First-principles data

Calculations on rhombohedral AlGaP2 (No. 160) with DFT-r2SCAN yield a nearest-neighbour bond length d(Al–P) of 2.37 angstrom and a nearest-neighbour bond length d(Ga–P) of 2.37 angstrom.